{"formula": "SbSe2", "case": "Se-site Bi (3-fold site) in a sheet, 1 in 48", "xc": "r²SCAN", "remark": "doubtful", "ionization potential (IP) [eV]": 5.06}
{"formula": "orthorhombic Ca2SnO4 (calcium orthostannate)", "sg": "Pbam", "case": "(100) face, 5.7 Å film", "xc": "SG4", "ionization potential (IP) [eV]": 5.05}
{"formula": "(100) tetragonal RbLiZnO2 surface", "sg": "I-4m2", "case": "7.0 Å film", "xc": "GGA-PBEsol", "ionization potential (IP) [eV]": 4.49}
{"formula": "trigonal LaPtI", "sg": "P-3m1", "case": "2D sheet, 1 layer", "xc": "HSE06+D3", "ionization potential (IP) [eV]": 5.36}
{"formula": "PbZrF6 (lead hexafluorozirconate)", "case": "(110) thin film, about 9 Å thick", "xc": "DFT-LDA", "ionization potential (IP) [eV]": 8.64}
{"formula": "K2HgCl4", "sg": "C2/m", "case": "(001) surface, 6.9 Å film", "xc": "SCAN+rVV10", "ionization potential (IP) [eV]": 6.28}
{"formula": "tetragonal YOCl", "sg": "P4/nmm", "case": "(100) surface, 3.9 Å film", "xc": "HSE06@PBE", "ionization potential (IP) [eV]": 8.42}
{"formula": "Cd5S3Te2", "sg": "R3m", "case": "(11-20) surface, 4.3 Å film", "xc": "r²SCAN", "ionization potential (IP) [eV]": 5.92}